DFT results

Task: estimate the Boltzmann equation in PET-OMat, on a structure that the potential relaxed and DFT didn't, with Sn's mass set to 75.4 result for SnO₂ (tin(IV) oxide) (Pbcn, #60) (temperature: 300, mass of: Sn, mass: 75.4).
Answer: average lattice thermal conductivity at room temperature from the Boltzmann transport equation (machine-learned potential, mass of one element changed) 23.67 W/mK, largest eigenvalue of the κ_l tensor at room temperature (Peierls–Boltzmann equation, machine-learned force field, mass of one species rescaled) 25.44 W/mK, Boltzmann-transport lattice thermal conductivity κ_l along the poorest-conducting direction at room temperature from a machine-learned force field after mass substitution on one element 21.71 W/mK, ratio of κ_ph along the most conductive direction to that along the least conductive at room temperature with one element assigned a different mass (Boltzmann transport, ML force field) 1.17, MLIP-BTE mean phonon thermal conductivity κ_ph at room temperature with no isotopic disorder and the atomic mass of one element replaced 24.19 W/mK and phonon ⟨Γ/ω⟩ at room temperature (MLIP, BTE, modified mass for one element) 0.84 %

Task: estimate the Boltzmann equation in PET-MAD, on a structure that the potential relaxed and DFT didn't, with P's mass set to 74.9 result for AcP (actinium phosphide) (Fm3̄m, #225) (temperature: 300, mass of: P, mass: 74.9).
Answer: average lattice thermal conductivity at room temperature from the Boltzmann transport equation (machine-learned potential, mass of one element changed) 27.69 W/mK, largest eigenvalue of the κ_l tensor at room temperature (Peierls–Boltzmann equation, machine-learned force field, mass of one species rescaled) 27.69 W/mK, Boltzmann-transport lattice thermal conductivity κ_l along the poorest-conducting direction at room temperature from a machine-learned force field after mass substitution on one element 27.69 W/mK, ratio of κ_ph along the most conductive direction to that along the least conductive at room temperature with one element assigned a different mass (Boltzmann transport, ML force field) 1.00, MLIP-BTE mean phonon thermal conductivity κ_ph at room temperature with no isotopic disorder and the atomic mass of one element replaced 27.69 W/mK and phonon ⟨Γ/ω⟩ at room temperature (MLIP, BTE, modified mass for one element) 0.40 %